With r²SCAN, we obtain for interstitial O paired with Ti substituting for Nb in Nb in Im3̄m (cell with 108 lattice sites, defect–defect distance 3.69 Å, 2 bridging host atoms, O 6-fold coordinated to Nb) a shortest O-Nb interatomic distance of 2.05 angstrom.
Calculations on the reaction SiH3CH3* → CH3* + SiH3* on Si-terminated tetragonal WSi2(112) precovered with 8.0 Cl per nm² (1.24 nm² cell) with rev-vdW-DF2 (remark: this method missed its lab check on clean surfaces' barriers; the layer has a lower arrangement that the search missed; the surface itself rearranges; counts from the reactant's rearranged layer; the top may be too high, as its layer is in a higher form than the reactant's; may include a further rebuilding of the surface; only an estimate, as no saddle converged) yield an E_a,app (from the gas-phase reactant) of 2.78 eV and a transition-state destabilisation relative to the clean surface, both energies referenced to the gas (positive = less stable) of 1.89 eV.